First-principles data

Formula  Space group  Theory  Partial DOS of Zr 4d states at EF per eV and Zr atom  Partial DOS of Rh 4d states at EF per eV and Rh atom  Partial DOS of Ir 5d states at EF per eV and Ir atom  Partial DOS of Zn 3d states at EF per eV and Zn atom
Zr3Rh2IrZn3  P-62m  r2SCAN  1.09  0.32  0.60  0.014